Q: What does HSE06 hybrid DFT give for La<sub>3</sub>SnO<sub>6</sub> [#148]?
A: The theoretical minimum vertical gap between the valence and conduction bands is 3.45 eV, the theoretical E<sub>g</sub> (with SOC) is 3.32 eV, the ρ<sub>calc</sub> is 6.02 g/cm³ and the decomposition energy (negative if stable) is 97 meV per atom.

Q: What does r2SCAN+rVV10 give for HgSnF<sub>6</sub> [#148]?
A: The magnetic moment is 0.00 μ_B/atom.